First-principles data

- amorphous InGaZnO4 with 6.9 OH per nm², intact adsorbed EtSH, coverage 0.86 per nm²: r²SCAN on r²SCAN+rVV10 geometries (remark: one small patch, and a learned potential made the glass; the surface is metastable, as it has a lower form) shift of the vacuum level by the adsorbate (relative to the adsorbate-free surface) -0.51 eV
- P42/nmc tetragonal HfO2 containing 6.25% titanium on the metal sites, epitaxially strained to the (001) plane of the polar phase at 0% biaxial strain, in its own lowest-energy orientation, single Hf30Ti2O64 SQS: r²SCAN+rVV10 (remark: the tetragonal cell is distorted, and is tetragonal only on average) mean Bader charge of Ti 2.35 e, mean Bader charge of Hf 2.73 e, mean Bader charge of O -1.35 e
- amorphous SiO2 surface with an OH density of 4.1 nm⁻², reaction O-H* + HfI4 → O-HfI3* + HI at a full inhibitor layer of bis(dimethylamino)dimethylsilane (bound by SiMe2(NMe2)2 + H* → SiC4H12N* + C2H7N; 2.1 per nm²), supercell area of 1.45 nm²: r²SCAN+rVV10 (remark: one patch of a glass that a learned potential made; the slab has a lower form) Bader charge of the reacting Hf atom at the transition state 2.27 e, Bader charge of the reacting I atom at the transition state -0.26 e
- fluorinated (-111) surface of monoclinic HfO2 with 18.3 F atoms per nm², reaction Hf* + F* + H2(g) → HfH* + HF(g) at a top Hf atom (originally bonded to already come out onto the surface, 6.3 Å from its site, and has 6 F), after surface restructuring, in a cell of 1.31 nm²: HSE06-D3(BJ)//r²SCAN+rVV10 (remark: not checked against measurements; the surface has many rebuilt forms, and lower ones may exist; the surface is metastable, as it has a lower form) reaction energy of the ligand's uptake 2.09 eV
- amorphous Al2O3 surface with an OH density of 7.2 nm⁻², reaction O-H* + Mo(PhEt)2 → O-Mo(PhEt)(PhEt·H)* (Mo(PhEt)2 = bis(ethylbenzene)molybdenum) at a full inhibitor layer of acetylacetone (enol) (bound by Hacac + OH* → C5H7O2* + H2O; 3.6 per nm²), 10 Pa gas pressure, 1.11 nm² cell: transition-state theory on HSE06-D3(BJ)//r²SCAN+rVV10 (remark: not checked against measurements; a higher saddle may lie on the way; crowded by its periodic images; one patch of a glass that a learned potential made; the product can fall back, so it assumes a further step that takes 1 s; the slab has a lower form; with estimated vibrations) log10 of the net rate per site in s⁻¹, ignoring competing reactions (150 °C) -53.3, log10 of the net rate per site in s⁻¹, ignoring competing reactions (250 °C) -45.4, log10 of the net rate per site in s⁻¹, ignoring competing reactions (350 °C) -40.7
- diamond cubic Si (Fd-3m), N on Si's site next to Zn on Si's site, in its lowest form at each charge: r2SCAN meta-GGA relaxation volume (charge -1, Fermi level at the valence band top) -19.6 Å³, relaxation volume (charge -1, Fermi level at the conduction band bottom) -16.8 Å³, slope of the formation energy with tensile biaxial strain in the (001) plane (charge -1, Fermi level at the valence band top) 150 meV/%, slope of the formation energy with tensile strain under uniaxial stress along [110] (charge -1, Fermi level at the valence band top, minimum over orientations) 48 meV/%, slope of the formation energy with tensile strain under uniaxial stress along [110] (charge -1, Fermi level at the valence band top, maximum over orientations) 93 meV/%
- the reaction Co(PF2)* → Co* + PF2* on Al/Co-terminated CoAl(110): harmonic transition-state theory on rev-vdW-DF2 (remark: this method missed its lab check on barriers; the program warned about an electronic state) log10 of the backward rate constant in s⁻¹ (300 °C, per site at unit coverages) 6.2
- F on S's site in free-standing monolayer 1T-SnS2: HSE06 hybrid DFT (remark: depends on the cell's size; a lower bound, as the guest's own compounds aren't counted; not checked against measurements) formation energy when neutral (Sn-rich, with F from F2 gas) -2.39 eV, formation energy when neutral (S-rich, with F from F2 gas) -1.71 eV
- gas-phase EI fragmentation pathway CH2I2 + e⁻ → CH2I + I⁺ + 2e⁻: B2GP-PLYP-D3(BJ)//ωB97X-D3(BJ) (remark: this method's mean absolute error is over its lab check's limit) thermochemical threshold energy at 0 K 12.39 eV
- germanium-doped Hf0.5Zr0.5O2 in the polar Pca2_1 phase, Ge on 9.38% of cation sites, zero external stress, random alloy modelled by one Zr15Hf14Ge3O64 SQS: r2SCAN meta-GGA mean static permittivity (at fixed strain) 28.2, static permittivity along the long axis a (at fixed strain) 19.8, static permittivity along b (at fixed strain) 31.8, static permittivity along the polar axis c (at fixed strain) 33.2
- a-Si3N4 slab terminated by NH2 (4.3 nm⁻²) and NH (4.3 nm⁻²), reaction [C2H2N3]* + Hf(NMe2)4 → NMe2* + [C2H2N3]Hf(NMe2)3 (Hf(NMe2)4 = tetrakis(dimethylamido)hafnium) at a full inhibitor layer of 1,2,4-triazole (bound by triazole + NH2* → C2H2N3* + NH3; 3.4 per nm²), 10 Pa gas pressure, 1.16 nm² cell: transition-state theory on optB88-vdW//r²SCAN+rVV10 (remark: not checked against measurements; its edge-sharing tetrahedra may be unusually reactive; one patch of a glass that a learned potential made; the slab has a lower form; with estimated vibrations) log10 of the net rate per site in s⁻¹, ignoring competing reactions (150 °C) -12.8, log10 of the net rate per site in s⁻¹, ignoring competing reactions (250 °C) -11.6, log10 of the net rate per site in s⁻¹, ignoring competing reactions (350 °C) -10.8
- pseudomorphic Al on bare TaC(100), 3 monolayers: r²SCAN+rVV10 work function 4.22 eV, shortest distance from the first layer to substrate C 2.01 Å, Bader charge per atom of the first layer 0.60 e, magnitude of the top layer's Hirshfeld spin moment per atom 0.00 μB